Crystal	Space group	Theory	Result
(C4H8O2)(Cl2)	C2/m	r2SCAN+D4	theoretical band-gap energy 2.41 eV
Na4KRbAs2	R-3m	r2SCAN meta-GGA	formation enthalpy -0.49 eV atom⁻¹